Simulation summary

At the DFT-r2SCAN level, Fe3PtSb8 (iron platinum antimonide) (space group P2/m) shows a largest spin moment within a sphere of 2.09 μB.
At the DFT-r2SCAN level, Ni4SnSe8 (space group F-43m) shows a largest spin moment within a sphere of 0.67 μB and a best other order less best altermagnet of -8.9 meV per magnetic atom.